First-principles data

Task: estimate the r2SCAN+SOC result for YRuAl (space group P-6m2, No. 187).
Answer: formation energy from the elements -0.46 eV atom⁻¹

Task: estimate the r2SCAN+rVV10 result for SnSi2Ge3 (space group Imm2, No. 44).
Answer: formation energy from the elements 0.05 eV atom⁻¹